Computed values

Hf4Co7Ge6 (Im-3m) / DFT-PBEsol / calculated VBM–CBM gap: 0.0 eV
CoAg2Al5 (P-3m1, No. 164), [0001] axis strained uniaxially by +1.6% / DFT-PBE / unit cell dimension a: 2.855 Å / lattice parameter c: 17.91 Å / density: 5.378 g/cc / mean nearest-neighbour distance: 2.703 Å / minimum first-shell distance around Al: 2.451 Å / maximum first-shell Al–neighbour separation r_max: 2.922 Å
AlB3P4 (Imm2, No. 44) / r2SCAN+D3(BJ) / m_e*: 0.25 m0
LiMnAs (P4/nmm, No. 129) / DFT-PBE / total magnetic moment per atom: 0.5 μB per atom
natrite (Na2CO3), (001)-plane biaxial strain: -2.4% / DFT (LDA) / total energy per atom referenced to zero strain: 5.487 meV atom⁻¹ / mean in-plane stress σ_∥ (positive = tensile): -3.487 GPa
HfCo3P2 (P6/mmm, No. 191) / MACE-MPA-0 (machine-learned potential) / C44: 89.08 GPa / VRH Poisson's ratio: 0.304 / aggregate compressional wave velocity V_P: 6.140 km/s / polycrystalline transverse sound velocity: 3.258 km/s / Debye temperature Θ_D from the average sound velocity: 475.7 K
LaNi3 (R-3m, No. 166), at p = 12 GPa / DFT-PBEsol (remark: doubtful) / density of states within about 0.4 eV of the Fermi energy: 0.738 states/eV per atom
W4CoAg (R-3m, No. 166) / DFT-PBEsol / calculated VBM–CBM gap: 0.0 eV
AgBiPCl, sheet, +2% biaxial strain in its plane / DFT-PBEsol / frequency of the lowest Γ-point optical mode (negative values denote imaginary frequencies): 36.16 cm⁻¹
ordered TlGaSe0.5Te1.5 (Fmm2, No. 42), [100] axis strained uniaxially by +1.5% / DFT-PBEsol / unit cell dimension a: 6.759 Å / length of lattice vector b: 11.56 Å / lattice parameter c: 11.71 Å / density: 7.331 g/cc / mean nearest-neighbour distance: 2.765 Å / minimum first-shell distance around Tl: 3.380 Å
ThCr2Si2-type LaPd2As2, (001)-plane biaxial strain: +1% / DFT (LDA) / lattice strain perpendicular to the (001) planes: -1.202 %
CaSn2ZnSe4 (P4mm, No. 99), at p = 1 GPa / rev-vdW-DF2 / unit cell dimension a: 5.091 Å / lattice parameter c: 7.765 Å / density: 5.435 g/cc / mean nearest-neighbour distance: 2.741 Å / minimum first-shell distance around Ca: 2.965 Å / maximum first-shell Ca–neighbour separation r_max: 2.965 Å
CdCoTe2 (Cm), on the lattice of CdMnTe2 / DFT-PBEsol / total magnetic moment per atom: 0.0 μB per atom
ordered CuIn0.5Ga0.5O2 (P-3m1, No. 164) / DFT (r2SCAN) / cell volume per atom: 12 Å3/atom
CuPt-ordered Ga2AsSb (R3m), Pm order with 50% unlike pairs / DFT-PBE / cell volume per atom: 27 Å3/atom
YGa2AlN4 (Pm, No. 6) / PET-OMAD-S (machine-learned potential) / enthalpy of formation: -1.0 eV/atom
CoNiSi4 (C2/m), +3% biaxial strain in the (001) plane / DFT-PBE (remark: doubtful: the average over energy may be far from the value at the Fermi level itself, and can even change the other way) / density of states within about 0.4 eV of the Fermi energy: 0.200 states/eV per atom
GaB4N3P2 (R3m, No. 160) / DFT-PBEsol / unit cell dimension a: 2.961 Å / lattice parameter c: 36.72 Å / density: 3.875 g/cc / mean nearest-neighbour distance: 1.669 Å / minimum first-shell distance around Ga: 1.879 Å / maximum first-shell Ga–neighbour separation r_max: 1.879 Å
Bi2Ga2Al2S9 (Pbam) / DFT-PBE (remark: doubtful: it includes the strain energy of another functional's geometry) / enthalpy of formation: -0.6 eV/atom
Mg4Zn3O7 (R-3m, No. 166) / DFT (r2SCAN) / enthalpy of formation: -2.4 eV/atom
WGe2SiO8 (Immm, No. 71), (001)-plane biaxial strain: -2.4% / PET-MAD-S 1.6 (machine-learned potential) / total energy per atom referenced to zero strain: 24.71 meV atom⁻¹ / mean in-plane stress σ_∥ (positive = tensile): -18.61 GPa
C15 TaCo2 / DFT-PBE / density: 13.01 g/cc / mean nearest-neighbour distance: 2.517 Å / unit cell dimension a: 6.733 Å / mean bond length between the Ta site and its 16 nearest neighbours: 2.822 Å [observed: a = 6.761 Å (C15, 298 K); TaCo2 (α, MgZn2 type, P63/mmc): density 12.73 g/cm³ (X-ray density, X-ray diffraction)]
CaPbNb2O6 (Amm2, No. 38) / DFT-PBEsol / cell volume per atom: 13 Å3/atom
BiSbI6, 2D form, uniaxial strain ε_xx = -2%, x ∥ shortest lattice vector / DFT-PBE / total energy per atom referenced to zero strain: 0.895 meV atom⁻¹ / uniaxial stress as force per unit width (positive for tension): -0.211 N/m
scheelite-type CaSeO4 / HSE06@PBE / calculated minimum direct energy gap: 5.656 eV
WNi (R-3m) / DFT (LDA) / cell volume per atom: 13 Å3/atom
Mn3Ni3AsP2 (P-6, No. 174) / DFT-PBE / total magnetic moment per atom: 0.8 μB per atom
TiVC2 (R-3m, No. 166) / WC / cell volume per atom: 9 Å3/atom
NbS2 (R-3m, No. 166) / rev-vdW-DF2 / density: 4.442 g/cc / mean nearest-neighbour distance: 2.478 Å / unit cell dimension a: 3.346 Å / lattice parameter c: 18.17 Å / mean bond length between the Nb site and its 6 nearest neighbours: 2.478 Å [observed: NbS2 (rhombohedral, R3m): density 4.4 g/cm³ (298 K)]
SrPbTi2O6 (P4/mmm, No. 123) / r2SCAN+rVV10 / cell volume per atom: 12 Å3/atom
In2CuSn (C2/m, No. 12), at p = 2 GPa / DFT-PBEsol / unit cell dimension a: 5.639 Å / length of lattice vector b: 3.296 Å / lattice parameter c: 9.436 Å / density: 8.100 g/cc / mean nearest-neighbour distance: 2.778 Å / minimum first-shell distance around Cu: 2.659 Å
Nb2VN3 (P-6m2, No. 187), (0001)-plane biaxial strain: +3.6% / optB88-vdW / density of states within about 0.4 eV of the Fermi energy: 0.270 states/eV per atom